DFT results

When solid Hf(C11H19O2)4 (C11H19O2 has SMILES CC(C)C(=O)C=C([O-])CC(C)(C)C) (molecular crystal, space group C2/c, 2 formula units per primitive cell) is calculated with rev-vdW-DF2, the mean r(Hf–O) is 2.177 Å, the smallest intermolecular H–H separation is 2.26 Å, the shortest intermolecular C···H distance is 2.90 Å and the smallest intermolecular C–C separation is 3.58 Å.
We ran rev-vdW-DF2 on solid Hf(C7H15N2O)4 (C7H15N2O has SMILES CCN(C)C([O-])=NC(C)C) (molecular crystal, space group P21/c, 4 formula units per primitive cell) and found that its mean r(Hf–O) is 2.198 Å, its mean r(Hf–N) is 2.277 Å, its shortest intermolecular N···H distance is 2.51 Å, its smallest intermolecular H–H separation is 2.11 Å and its shortest intermolecular C···H distance is 2.74 Å.
When solid Hf(C11H19O4)2(OtBu)2 (C11H19O4 has SMILES CC(C)(C)OC(=O)C=C([O-])OC(C)(C)C) (molecular crystal, space group P-1, 4 formula units per primitive cell, hypothetical packing copied from the Zr analogue, an ordered model of a disordered crystal) is calculated with rev-vdW-DF2, the mean r(Hf–O) is 2.076 Å, the shortest intermolecular C···H distance is 2.70 Å, the smallest intermolecular H–H separation is 2.16 Å and the shortest intermolecular O···H distance is 2.46 Å.
We ran rev-vdW-DF2 on solid Hf(acac)3(OiPr) (molecular crystal, space group Pna21, 4 formula units per primitive cell, hypothetical packing copied from the Zr analogue) and found that its mean r(Hf–O) is 2.139 Å, its shortest intermolecular C···H distance is 2.71 Å, its shortest intermolecular O···H distance is 2.48 Å, its smallest intermolecular H–H separation is 2.29 Å and its shortest intermolecular Hf···C distance is 4.19 Å.